{"compound": "sodium zinc fluoride", "space_group": "Im-3, cubic", "method": "r2SCAN meta-GGA", "computed band gap [eV]": 4.47}
{"compound": "KCu4AsSe", "space_group": "R3m, rhombohedral", "method": "DFT-LDA", "computed band gap [eV]": 0.00}
{"compound": "HgP2N4", "space_group": "I-4, tetragonal", "method": "HSE06 hybrid DFT", "computed band gap [eV]": 3.57}
{"compound": "Cs2PoF6", "space_group": "P-3m1, trigonal", "method": "HSE06 hybrid DFT", "computed band gap [eV]": 6.07}
{"compound": "GdMg4Tl3", "space_group": "Amm2, orthorhombic", "method": "r2SCAN meta-GGA", "computed band gap [eV]": 0.00}
{"compound": "Sr2MgOsO6", "space_group": "I4/m", "method": "HSE06 hybrid DFT", "computed band gap [eV]": 0.85}
{"compound": "BaZn2P2", "space_group": "I4/mmm, tetragonal", "system": "start: HSE06", "method": "GW (G0W0@HSE06)", "computed band gap [eV]": 0.84}
{"compound": "NaGd3N2F4", "space_group": "P-3m1, trigonal", "method": "DFT (PBE)", "computed band gap [eV]": 1.62}
{"compound": "magnesium pyroborate", "space_group": "P21/c, monoclinic", "method": "PBE0", "computed band gap [eV]": 7.97}
{"compound": "Rb2KYBr6", "space_group": "P42/m, tetragonal", "method": "HSE06 hybrid DFT", "computed band gap [eV]": 5.41}
{"compound": "LiSrGaH6", "space_group": "F-43m, cubic", "method": "r2SCAN meta-GGA", "computed band gap [eV]": 1.52}
{"compound": "Mn5GeO8", "space_group": "C2, monoclinic", "method": "r2SCAN meta-GGA", "computed band gap [eV]": 0.00}